## GaP (gallium(III) phosphide), Cu on the Ga site, charge -2, no free-carrier scattering, 1e20 defects/cm³
r2SCAN + T-matrix and Boltzmann transport results
remark: this method missed its lab check on dopants that give free carriers; the defect's scattering is probably a little low; the change in the bonds probably reaches beyond the atoms calculated
mean phonon-defect scattering rate at 0.5 THz (force-constant perturbation only): 0.0026 ns⁻¹
mean phonon-defect scattering rate at 1 THz (force-constant perturbation only): 0.046 ns⁻¹
mean phonon-defect scattering rate at 1.5 THz (force-constant perturbation only): 0.29 ns⁻¹
mean phonon-defect scattering rate at 2 THz (force-constant perturbation only): 1.4 ns⁻¹
mean phonon-defect scattering rate at 3 THz (force-constant perturbation only): 13 ns⁻¹

## monoclinic hafnia (space group No. 14), W on the Hf site, charge +2, no free-carrier scattering, 1e20 defects/cm³
HSE06 (partly with r2SCAN force constants) + T-matrix and Boltzmann transport results
remark: the same calculation in r2SCAN missed its lab check on dopants that give free carriers; the defect's scattering is probably a little low; the change in the bonds probably reaches beyond the atoms calculated; the host's anharmonic force constants fit less well than usual
mean phonon-defect scattering rate at 1.5 THz (force-constant perturbation only): 0.92 ns⁻¹
mean phonon-defect scattering rate at 2 THz (force-constant perturbation only): 3.7 ns⁻¹
mean phonon-defect scattering rate at 3 THz (force-constant perturbation only): 27 ns⁻¹
mean phonon-defect scattering rate at 4 THz (force-constant perturbation only): 40 ns⁻¹
mean phonon-defect scattering rate at 6 THz (force-constant perturbation only): 58 ns⁻¹
mean phonon-defect scattering rate at 8 THz (force-constant perturbation only): 79 ns⁻¹

## zinc blende aluminium phosphide, W on the Al site, charge +1, 2 unpaired electrons, no free-carrier scattering, 1e20 defects/cm³
PBEsol (partly with r2SCAN force constants) + T-matrix and Boltzmann transport results
remark: the same calculation in r2SCAN missed its lab check on dopants that give free carriers; the defect's scattering is probably a little low; leaves out scattering by the defect's spin or reorientation
mean phonon-defect scattering rate at 1 THz (force-constant perturbation only): 0.058 ns⁻¹
mean phonon-defect scattering rate at 1.5 THz (force-constant perturbation only): 0.35 ns⁻¹
mean phonon-defect scattering rate at 2 THz (force-constant perturbation only): 1.4 ns⁻¹
mean phonon-defect scattering rate at 3 THz (force-constant perturbation only): 17 ns⁻¹
mean phonon-defect scattering rate at 4 THz (force-constant perturbation only): 40 ns⁻¹
mean phonon-defect scattering rate at 6 THz (force-constant perturbation only): 42 ns⁻¹

## BN (boron nitride) (space group No. 216), H on the N site, charge +2, no free-carrier scattering, 1e20 defects/cm³
HSE06 (partly with r2SCAN force constants) + T-matrix and Boltzmann transport results
remark: the same calculation in r2SCAN missed its lab check on dopants that give free carriers; the defect's scattering is probably a little low; from a small supercell, whose images affect the defect strongly; rough, as a distortion around the defect is nearly unstable
mean phonon-defect scattering rate at 3 THz (force-constant perturbation only): 0.65 ns⁻¹
mean phonon-defect scattering rate at 4 THz (force-constant perturbation only): 3.1 ns⁻¹
mean phonon-defect scattering rate at 6 THz (force-constant perturbation only): 450 ns⁻¹
mean phonon-defect scattering rate at 8 THz (force-constant perturbation only): 19 ns⁻¹
mean phonon-defect scattering rate at 12 THz (force-constant perturbation only): 85 ns⁻¹
mean phonon-defect scattering rate at 16 THz (force-constant perturbation only): 140 ns⁻¹

## beta-Ga2O3 (space group C2/m), Sb on Ga's site, octahedral Ga site, neutral, 1e20 defects/cm³
r2SCAN + T-matrix and Boltzmann transport results
remark: this method missed its lab check; the longest shear waves are probably too slow
mean phonon-defect scattering rate at 1 THz (force-constant perturbation only): 1.1 ns⁻¹

## InAs (indium(III) arsenide), Ta on the In site, charge +2, no free-carrier scattering, 1e20 defects/cm³
HSE06 (partly with r2SCAN force constants) + T-matrix and Boltzmann transport results
remark: the same calculation in r2SCAN missed its lab check on dopants that give free carriers; the defect's scattering is probably a little low; the change in the bonds probably reaches beyond the atoms calculated; from a small supercell, whose images affect the defect strongly
mean phonon-defect scattering rate at 0.5 THz (force-constant perturbation only): 0.13 ns⁻¹
mean phonon-defect scattering rate at 1 THz (force-constant perturbation only): 5.3 ns⁻¹
mean phonon-defect scattering rate at 1.5 THz (force-constant perturbation only): 44 ns⁻¹
mean phonon-defect scattering rate at 2 THz (force-constant perturbation only): 73 ns⁻¹

## MgO (magnesia), B on the O site, charge +3, B relaxed off the site, like an interstitial beside a vacancy, no free-carrier scattering, 1e20 defects/cm³
r2SCAN + T-matrix and Boltzmann transport results
remark: this method missed its lab check on dopants that give free carriers; the defect's scattering is probably a little low
mean phonon-defect scattering rate at 2 THz (force-constant perturbation only): 8.8 ns⁻¹
mean phonon-defect scattering rate at 3 THz (force-constant perturbation only): 45 ns⁻¹
mean phonon-defect scattering rate at 4 THz (force-constant perturbation only): 150 ns⁻¹
mean phonon-defect scattering rate at 6 THz (force-constant perturbation only): 240 ns⁻¹
mean phonon-defect scattering rate at 8 THz (force-constant perturbation only): 230 ns⁻¹
mean phonon-defect scattering rate at 12 THz (force-constant perturbation only): 270 ns⁻¹

## ZnO (zinc(II) oxide), Ta on the Zn site, charge +3, no free-carrier scattering, 1e20 defects/cm³
r2SCAN + T-matrix and Boltzmann transport results
remark: this method missed its lab check on dopants that give free carriers; the defect's scattering is probably a little low
mean phonon-defect scattering rate at 1.5 THz (force-constant perturbation only): 100 ns⁻¹
mean phonon-defect scattering rate at 2 THz (force-constant perturbation only): 48 ns⁻¹
mean phonon-defect scattering rate at 3 THz (force-constant perturbation only): 110 ns⁻¹
mean phonon-defect scattering rate at 4 THz (force-constant perturbation only): 100 ns⁻¹

## 4H-silicon carbide, F on the C site, 4H polytype, hexagonal (h) C site, neutral, 1 unpaired electron, F relaxed off the site, 1e20 defects/cm³
PBEsol (partly with r2SCAN force constants) + T-matrix and Boltzmann transport results
remark: the same calculation in r2SCAN missed its lab check; leaves out scattering by the defect's spin or reorientation; from a small supercell, whose images affect the defect strongly; rough, as an atom is too loosely held to be harmonic
mean phonon-defect scattering rate at 2 THz (force-constant perturbation only): 2.2 ns⁻¹
mean phonon-defect scattering rate at 3 THz (force-constant perturbation only): 25 ns⁻¹
mean phonon-defect scattering rate at 4 THz (force-constant perturbation only): 340 ns⁻¹
mean phonon-defect scattering rate at 6 THz (force-constant perturbation only): 200 ns⁻¹
mean phonon-defect scattering rate at 8 THz (force-constant perturbation only): 120 ns⁻¹
mean phonon-defect scattering rate at 12 THz (force-constant perturbation only): 110 ns⁻¹

## zinc-blende GeSi (space group F-43m), Ga on Si's site, ordered model, charge -1, no free-carrier scattering, 1e20 defects/cm³
r2SCAN + T-matrix and Boltzmann transport results
remark: this method missed its lab check on dopants that give free carriers; the real, disordered material conducts heat much less well
mean phonon-defect scattering rate at 0.5 THz (force-constant perturbation only): 0.0014 ns⁻¹
mean phonon-defect scattering rate at 1 THz (force-constant perturbation only): 0.022 ns⁻¹
mean phonon-defect scattering rate at 1.5 THz (force-constant perturbation only): 0.13 ns⁻¹
mean phonon-defect scattering rate at 2 THz (force-constant perturbation only): 0.64 ns⁻¹
mean phonon-defect scattering rate at 3 THz (force-constant perturbation only): 18 ns⁻¹
mean phonon-defect scattering rate at 4 THz (force-constant perturbation only): 13 ns⁻¹

## wurtzite AlN (space group P63mc), Ti on Al's site, neutral, 1 unpaired electron, 1e20 defects/cm³
HSE06 (partly with r2SCAN force constants) + T-matrix and Boltzmann transport results
remark: the same calculation in r2SCAN missed its lab check; leaves out scattering by the defect's spin or reorientation
mean phonon-defect scattering rate at 2 THz (force-constant perturbation only): 0.40 ns⁻¹
mean phonon-defect scattering rate at 3 THz (force-constant perturbation only): 2.2 ns⁻¹
mean phonon-defect scattering rate at 4 THz (force-constant perturbation only): 9.1 ns⁻¹
mean phonon-defect scattering rate at 6 THz (force-constant perturbation only): 100 ns⁻¹
mean phonon-defect scattering rate at 8 THz (force-constant perturbation only): 64 ns⁻¹
mean phonon-defect scattering rate at 12 THz (force-constant perturbation only): 24 ns⁻¹

## zinc blende boron phosphide, As on the B site, neutral, 1e20 defects/cm³
r2SCAN + T-matrix and Boltzmann transport results
remark: this method missed its lab check; rough, as its electronic state depends on the k-points
mean phonon-defect scattering rate at 1.5 THz (force-constant perturbation only): 0.22 ns⁻¹
mean phonon-defect scattering rate at 2 THz (force-constant perturbation only): 0.80 ns⁻¹
mean phonon-defect scattering rate at 3 THz (force-constant perturbation only): 6.7 ns⁻¹
mean phonon-defect scattering rate at 4 THz (force-constant perturbation only): 100 ns⁻¹
mean phonon-defect scattering rate at 6 THz (force-constant perturbation only): 95 ns⁻¹
mean phonon-defect scattering rate at 8 THz (force-constant perturbation only): 110 ns⁻¹

## diamond cubic Si (space group Fd-3m), Cr on Si's site, neutral, 2 unpaired electrons, 1e20 defects/cm³
PBEsol (partly with r2SCAN force constants) + T-matrix and Boltzmann transport results
remark: the same calculation in r2SCAN missed its lab check; leaves out scattering by the defect's spin or reorientation; from a small supercell, whose images affect the defect strongly
mean phonon-defect scattering rate at 1 THz (force-constant perturbation only): 0.25 ns⁻¹
mean phonon-defect scattering rate at 1.5 THz (force-constant perturbation only): 1.4 ns⁻¹
mean phonon-defect scattering rate at 2 THz (force-constant perturbation only): 5.8 ns⁻¹
mean phonon-defect scattering rate at 3 THz (force-constant perturbation only): 210 ns⁻¹
mean phonon-defect scattering rate at 4 THz (force-constant perturbation only): 130 ns⁻¹
mean phonon-defect scattering rate at 6 THz (force-constant perturbation only): 95 ns⁻¹

## GaN (gallium(III) nitride), Cu interstitial defect, charge +1, no free-carrier scattering, 1e20 defects/cm³
PBEsol (partly with r2SCAN force constants) + T-matrix and Boltzmann transport results
remark: the same calculation in r2SCAN missed its lab check on dopants that give free carriers; the defect's scattering is probably a little low
mean phonon-defect scattering rate at 1 THz (force-constant perturbation only): 0.033 ns⁻¹
mean phonon-defect scattering rate at 1.5 THz (force-constant perturbation only): 0.21 ns⁻¹
mean phonon-defect scattering rate at 2 THz (force-constant perturbation only): 0.88 ns⁻¹
mean phonon-defect scattering rate at 3 THz (force-constant perturbation only): 8.7 ns⁻¹
mean phonon-defect scattering rate at 4 THz (force-constant perturbation only): 70 ns⁻¹
mean phonon-defect scattering rate at 6 THz (force-constant perturbation only): 92 ns⁻¹

## rutile stannic oxide (space group No. 136), P on the O site, charge +5, P relaxed off the site, like an interstitial beside a vacancy, no free-carrier scattering, 1e20 defects/cm³
r2SCAN + T-matrix and Boltzmann transport results
remark: this method missed its lab check on dopants that give free carriers; the defect's scattering is probably a little low; its structure depends on the supercell's size
mean phonon-defect scattering rate at 1.5 THz (force-constant perturbation only): 30 ns⁻¹
mean phonon-defect scattering rate at 2 THz (force-constant perturbation only): 210 ns⁻¹
mean phonon-defect scattering rate at 3 THz (force-constant perturbation only): 240 ns⁻¹
mean phonon-defect scattering rate at 4 THz (force-constant perturbation only): 210 ns⁻¹
mean phonon-defect scattering rate at 6 THz (force-constant perturbation only): 240 ns⁻¹
mean phonon-defect scattering rate at 8 THz (force-constant perturbation only): 230 ns⁻¹

## beta-silicon nitride, C on the N site, 2c (on the threefold axis) N site, charge -1, no free-carrier scattering, 1e20 defects/cm³
HSE06 (partly with r2SCAN force constants) + T-matrix and Boltzmann transport results
remark: the same calculation in r2SCAN missed its lab check on dopants that give free carriers; the defect's scattering is probably a little low; the change in the bonds probably reaches beyond the atoms calculated; this method makes the pure crystal's conductivity far too high
mean phonon-defect scattering rate at 2 THz (force-constant perturbation only): 0.096 ns⁻¹
mean phonon-defect scattering rate at 3 THz (force-constant perturbation only): 0.72 ns⁻¹
mean phonon-defect scattering rate at 4 THz (force-constant perturbation only): 1.9 ns⁻¹
mean phonon-defect scattering rate at 6 THz (force-constant perturbation only): 20 ns⁻¹
mean phonon-defect scattering rate at 8 THz (force-constant perturbation only): 32 ns⁻¹
mean phonon-defect scattering rate at 12 THz (force-constant perturbation only): 29 ns⁻¹

## ZnInGaO4 (indium gallium zinc oxide) (space group No. 160), Mg on the Ga site, ordered model, charge -1, no free-carrier scattering, 1e20 defects/cm³
HSE06 (partly with r2SCAN force constants) + T-matrix and Boltzmann transport results
remark: the same calculation in r2SCAN missed its lab check on dopants that give free carriers; the defect's scattering is probably a little low; the real, disordered material conducts heat much less well
mean phonon-defect scattering rate at 0.5 THz (force-constant perturbation only): 0.0033 ns⁻¹
mean phonon-defect scattering rate at 1 THz (force-constant perturbation only): 0.045 ns⁻¹
mean phonon-defect scattering rate at 1.5 THz (force-constant perturbation only): 0.20 ns⁻¹
mean phonon-defect scattering rate at 2 THz (force-constant perturbation only): 0.71 ns⁻¹
mean phonon-defect scattering rate at 3 THz (force-constant perturbation only): 22 ns⁻¹
mean phonon-defect scattering rate at 4 THz (force-constant perturbation only): 9.6 ns⁻¹

## α-aluminum oxide, Ru on the Al site, charge -1, no free-carrier scattering, 1e20 defects/cm³
r2SCAN + T-matrix and Boltzmann transport results
remark: this method missed its lab check on dopants that give free carriers; the defect's scattering is probably a little low
mean phonon-defect scattering rate at 2 THz (force-constant perturbation only): 0.43 ns⁻¹
mean phonon-defect scattering rate at 3 THz (force-constant perturbation only): 2.3 ns⁻¹
mean phonon-defect scattering rate at 4 THz (force-constant perturbation only): 8.1 ns⁻¹
mean phonon-defect scattering rate at 6 THz (force-constant perturbation only): 47 ns⁻¹
mean phonon-defect scattering rate at 8 THz (force-constant perturbation only): 74 ns⁻¹
mean phonon-defect scattering rate at 12 THz (force-constant perturbation only): 130 ns⁻¹

## GaAs (gallium(III) arsenide), P on the Ga site, charge +1, 1 unpaired electron, no free-carrier scattering, 1e20 defects/cm³
HSE06 (partly with r2SCAN force constants) + T-matrix and Boltzmann transport results
remark: the same calculation in r2SCAN missed its lab check on dopants that give free carriers; the defect's scattering is probably a little low; leaves out scattering by the defect's spin or reorientation; from a small supercell, whose images affect the defect strongly
mean phonon-defect scattering rate at 0.5 THz (force-constant perturbation only): 0.70 ns⁻¹
mean phonon-defect scattering rate at 1 THz (force-constant perturbation only): 30 ns⁻¹
mean phonon-defect scattering rate at 1.5 THz (force-constant perturbation only): 200 ns⁻¹
mean phonon-defect scattering rate at 2 THz (force-constant perturbation only): 93 ns⁻¹
mean phonon-defect scattering rate at 3 THz (force-constant perturbation only): 36 ns⁻¹
mean phonon-defect scattering rate at 4 THz (force-constant perturbation only): 35 ns⁻¹

## argutite (germania), N on the O site, charge -1, no free-carrier scattering, 1e20 defects/cm³
PBEsol (partly with r2SCAN force constants) + T-matrix and Boltzmann transport results
remark: the same calculation in r2SCAN missed its lab check on dopants that give free carriers; the defect's scattering is probably a little low
mean phonon-defect scattering rate at 1.5 THz (force-constant perturbation only): 0.037 ns⁻¹
mean phonon-defect scattering rate at 2 THz (force-constant perturbation only): 0.11 ns⁻¹
mean phonon-defect scattering rate at 3 THz (force-constant perturbation only): 0.85 ns⁻¹
mean phonon-defect scattering rate at 4 THz (force-constant perturbation only): 5.0 ns⁻¹
mean phonon-defect scattering rate at 6 THz (force-constant perturbation only): 28 ns⁻¹
mean phonon-defect scattering rate at 8 THz (force-constant perturbation only): 25 ns⁻¹

## InP (indium(III) phosphide), H on the P site, charge +2, H relaxed off the site, no free-carrier scattering, 1e20 defects/cm³
HSE06 (partly with r2SCAN force constants) + T-matrix and Boltzmann transport results
remark: the same calculation in r2SCAN missed its lab check on dopants that give free carriers; the defect's scattering is probably a little low
mean phonon-defect scattering rate at 0.5 THz (force-constant perturbation only): 0.29 ns⁻¹
mean phonon-defect scattering rate at 1 THz (force-constant perturbation only): 10 ns⁻¹
mean phonon-defect scattering rate at 1.5 THz (force-constant perturbation only): 99 ns⁻¹
mean phonon-defect scattering rate at 2 THz (force-constant perturbation only): 75 ns⁻¹
mean phonon-defect scattering rate at 3 THz (force-constant perturbation only): 87 ns⁻¹

## c-boron arsenide, P on the As site, neutral, 1e20 defects/cm³
HSE06 (partly with r2SCAN force constants) + T-matrix and Boltzmann transport results
remark: the same calculation in r2SCAN missed its lab check
mean phonon-defect scattering rate at 1.5 THz (force-constant perturbation only): 0.0018 ns⁻¹
mean phonon-defect scattering rate at 2 THz (force-constant perturbation only): 0.0065 ns⁻¹
mean phonon-defect scattering rate at 3 THz (force-constant perturbation only): 0.055 ns⁻¹
mean phonon-defect scattering rate at 4 THz (force-constant perturbation only): 0.41 ns⁻¹
mean phonon-defect scattering rate at 6 THz (force-constant perturbation only): 3.2 ns⁻¹
mean phonon-defect scattering rate at 8 THz (force-constant perturbation only): 1.3 ns⁻¹

## zinc-blende AlAs (space group F-43m), interstitial Zn, charge +2, no free-carrier scattering, 1e20 defects/cm³
HSE06 (partly with r2SCAN force constants) + T-matrix and Boltzmann transport results
remark: the same calculation in r2SCAN missed its lab check on dopants that give free carriers; the defect's scattering is probably a little low
mean phonon-defect scattering rate at 0.5 THz (force-constant perturbation only): 0.0018 ns⁻¹
mean phonon-defect scattering rate at 1 THz (force-constant perturbation only): 0.045 ns⁻¹
mean phonon-defect scattering rate at 1.5 THz (force-constant perturbation only): 0.48 ns⁻¹
mean phonon-defect scattering rate at 2 THz (force-constant perturbation only): 5.6 ns⁻¹
mean phonon-defect scattering rate at 3 THz (force-constant perturbation only): 56 ns⁻¹
mean phonon-defect scattering rate at 4 THz (force-constant perturbation only): 63 ns⁻¹

## C (carbon) (space group No. 227), substitutional H, charge -1, 2 unpaired electrons, H relaxed off the site, no free-carrier scattering, 1e20 defects/cm³
r2SCAN + T-matrix and Boltzmann transport results
remark: this method missed its lab check on dopants that give free carriers; leaves out scattering by the defect's spin or reorientation
mean phonon-defect scattering rate at 4 THz (force-constant perturbation only): 0.37 ns⁻¹
mean phonon-defect scattering rate at 6 THz (force-constant perturbation only): 2.4 ns⁻¹
mean phonon-defect scattering rate at 8 THz (force-constant perturbation only): 18 ns⁻¹
mean phonon-defect scattering rate at 12 THz (force-constant perturbation only): 72 ns⁻¹
mean phonon-defect scattering rate at 16 THz (force-constant perturbation only): 170 ns⁻¹
mean phonon-defect scattering rate at 24 THz (force-constant perturbation only): 100 ns⁻¹